Calculated properties

Within HSE06-D3(BJ)//r2SCAN+rVV10, TiCl4 adsorbed on a full inhibitor layer of acetic acid (bound by AcOH + NH2* → C2H3O2* + NH3; 4.3 per nm²), less one molecule per cell, on amorphous Si3N4 with 4.3 NH2 and 4.3 NH per nm² (1.16 nm² cell) (remark: not checked against measurements; one patch of a glass that a learned potential made; the slab has a lower form) is found to have an E_ads of the molecule (negative = bound) of -1.53 eV.
Within rev-vdW-DF2//r2SCAN+rVV10, MoCl5 adsorbed on a full inhibitor layer of 3-hexyne (bound by hexyne → C6H9* + ½ H2; 2.8 per nm²), less one molecule per cell, on bare TiN(100) (1.78 nm² cell) (remark: not checked against measurements; its electronic state is in doubt) is found to have an E_ads of the molecule (negative = bound) of -4.52 eV.
RuO4 adsorbed on a full inhibitor layer of hexanethiol (bound by HexSH → C6H13S* + ½ H2; 5.7 per nm²), less one molecule per cell, on clean (0001) facet of Ru (slab cell with a surface area of 1.57 nm²) was studied in optB88-vdW//r2SCAN+rVV10 (remark: not checked against measurements), where its E_ads of the molecule (negative = bound) equals -3.74 eV.
(benzene)(1,3-cyclohexadiene)ruthenium adsorbed on a full inhibitor layer of bis(dimethylamino)dimethylsilane (bound by SiMe2(NMe2)2 + H* → SiC4H12N* + C2H7N; 2.1 per nm²), less one molecule per cell, on amorphous SiO2 surface with an OH density of 4.1 nm⁻² (slab cell with a surface area of 1.45 nm²) was studied in rev-vdW-DF2//r2SCAN+rVV10 (remark: not checked against measurements; one patch of a glass that a learned potential made; the reference layer relaxed to a lower form; the slab has a lower form), where its E_ads of the molecule (negative = bound) equals -0.72 eV.
Si2H6 adsorbed on amorphous Al2O3 surface with an OH density of 7.2 nm⁻² (slab cell with a surface area of 1.11 nm²) was studied in ωB97M-V//r2SCAN+rVV10 (remark: not checked against measurements; includes a surface proton's move; one patch of a glass that a learned potential made; the slab has a lower form), where its E_ads of the molecule (negative = bound) equals -0.74 eV.
HfCl4 adsorbed on a full inhibitor layer of pivalic acid (bound by tBuCOOH → C5H9O2* + ½ H2; 3.4 per nm²) on clean (111) facet of Cu (slab cell with a surface area of 1.48 nm²) was studied in r2SCAN+rVV10 (remark: not checked against measurements), where its E_ads of the molecule (negative = bound) equals -0.35 eV.
Tetrakis(dimethylamido)hafnium adsorbed on a full inhibitor layer of pyrrole (bound by pyrrole + OH* → C4H4N* + H2O; 3.3 per nm²) on amorphous HfO2 surface with an OH density of 6.7 nm⁻² (slab cell with a surface area of 1.19 nm²) was studied in r2SCAN+rVV10 (remark: not checked against measurements; one patch of a glass that a learned potential made), where its E_ads of the molecule (negative = bound) equals -0.98 eV.
Within r2SCAN+rVV10, MoF6 adsorbed on a full inhibitor layer of 3-hexyne (bound by hexyne → C6H9* + ½ H2; 3.4 per nm²), less one molecule per cell, on clean (110) facet of W (slab cell with a surface area of 1.48 nm²) (remark: not checked against measurements) is found to have an E_ads of the molecule (negative = bound) of -3.46 eV.